Simulation summary

## tin oxide (SnO₂) in P4₂/mnm, cleavage along the (101) plane, structure type: rutile
r2SCAN results
remark: this method missed its lab check; leaves out plastic flow and lattice trapping
mode I critical stress intensity factor from the Griffith criterion, minimized over crack-front directions: 0.99 MPa m^0.5
Griffith K_Ic for the toughest crack-front direction: 1.02 MPa m^0.5

## rhodium silicide (RhSi) in P2₁3, cleavage along the (100) plane, B20-type structure
r2SCAN results
remark: this method missed its lab check; leaves out plastic flow and lattice trapping
Griffith fracture toughness K_Ic: 0.92 MPa m^0.5

## tin oxide (SnO) in P4/nmm, cleavage along the (001) plane, litharge structure
r2SCAN+rVV10 results
remark: this method missed its lab check; leaves out plastic flow and lattice trapping
mode I critical stress intensity factor from the Griffith criterion, minimized over crack-front directions: 0.148 MPa m^0.5
Griffith K_Ic for the toughest crack-front direction: 0.153 MPa m^0.5

## Si in P6₃/mmc, cleavage along the (101̄0) plane, lonsdaleite structure
r2SCAN results
remark: this method missed its lab check; leaves out plastic flow and lattice trapping
mode I critical stress intensity factor from the Griffith criterion, minimized over crack-front directions: 0.68 MPa m^0.5
Griffith K_Ic for the toughest crack-front direction: 0.70 MPa m^0.5

## GeO2 in P42/mnm, cleavage on the (100) plane, rutile-type structure
r2SCAN results
remark: this method missed its lab check; leaves out plastic flow and lattice trapping
mode I critical stress intensity factor from the Griffith criterion, minimized over crack-front directions: 0.89 MPa m^0.5
Griffith K_Ic for the toughest crack-front direction: 0.90 MPa m^0.5